Task: estimate the r2SCAN+rVV10 result for the silicon (110) surface, fully hydrogen-terminated with one H per top Si atom, after adsorbing 4.8 H per nm² (1.25 nm² slab cell) (remark: a rebuilt layer, which a real surface needn't reach).
Answer: mean net Bader charge before modification, lifted surface Si atoms bonded to 1 added H atoms 0.67 e and final mean Bader charge on lifted surface Si with 1 bonds to added H 2.07 e